Computed values

Compound; Symmetry; System; Theory; Remark; Result
trigonal AlCuCo; P3m1, No. 156; -; SevenNet-0 (machine-learned potential); -; enthalpy of formation -0.08 eV/atom
MoTe₂; -; nanosheet, bilayer, one layer rotated by 180°, Te directly above Te; PBE; -; VBM depth below vacuum 4.82 eV
IrPt; R-3m; 1 + 1 superlattice; LDA; -; "mean density of states in a window of roughly ±0.4 eV centred on EF 1.305 states/eV per atom; direction-averaged Drude plasma frequency 8.576 eV; bare in-plane plasma frequency ωp,ab 8.416 eV; c-axis unscreened plasma energy 8.888 eV; orientation-averaged ρλ product 4.114 10⁻¹⁶ Ω m²; in-plane ρλ product 4.247 10⁻¹⁶ Ω m²"
orthorhombic ordered NaMgSb₀.₅As₀.₅; Pccm, No. 49; m/n superlattice, m = 2, n = 2; PBEsol0; -; calculated band-gap energy 2.44 eV
tetragonal Al₂NiCo; P4/mmm, No. 123; -; PBE; -; calculated band-gap energy 0.00 eV
TaSe₂; -; nanosheet, bilayer, one layer rotated by 180°, Se directly above Se; PBE+D3(BJ); -; workfunction 5.39 eV
tetragonal ordered SrMg₀.₅Zn₀.₅F₄; P4/mmm, No. 123; m/n superlattice, m = 1, n = 1; LDA; -; electron effective mass 0.59 m0
PtTe₂; -; nanosheet, bilayer, 0° twist, Te over deeper-lying Te; PBE+D3(BJ); -; workfunction 4.26 eV
monoclinic ordered NbMo₀.₅W₀.₅SSe₃; Pm, No. 6; m/n superlattice, m = 2, n = 2; r²SCAN; doubtful: it includes the strain energy of another functional's geometry; enthalpy of formation -0.89 eV/atom
orthorhombic ordered Cd₀.₅Hg₀.₅S; Pmc2₁, No. 26; m/n superlattice, m = 1, n = 1; r²SCAN; -; mean Hg–neighbor distance (4 nearest neighbors) 2.571 Å
tetragonal ordered AlAs₀.₅P₀.₅; P4̄m2, No. 115; m/n superlattice, m = 3, n = 3; PBE; -; atomic volume 22.2 Å^3/atom
tetragonal IrCu; P4/mmm, No. 123; m/n superlattice, m = 1, n = 1; PBE; -; "mean density of states in a window of roughly ±0.4 eV centred on EF 1.396 states/eV per atom; Hill-averaged shear modulus GH 72.12 GPa; Hill-averaged Young's modulus 195.7 GPa; direction-averaged Drude plasma frequency 7.263 eV; bare in-plane plasma frequency ωp,ab 7.867 eV; c-axis unscreened plasma energy 5.873 eV"
monoclinic Ba₂F₂IBr; P2₁/m, No. 11; m/n superlattice, m = 2, n = 2; PBE; -; "ρ_calc 5.101 g/cm^3; mean nearest-neighbor separation 2.943 Å; unit cell dimension a 7.992 Å; unit cell dimension b 4.592 Å; c 9.216 Å; angle between the a and c axes of the conventional cell 90.45 deg"
PdNiSi2; Pmn21; -; LDA; -; enthalpy of formation -0.54 eV/atom
CaCl₂; -; nanosheet, 2L, parallel, top-layer Cl over bottom-layer Ca; HSE06@PBE; -; calculated band-gap energy 7.23 eV
Tl₂O; -; nanosheet, bilayer, 0° twist, Tl atop Tl; r²SCAN; -; calculated minimum direct band gap 0.924 eV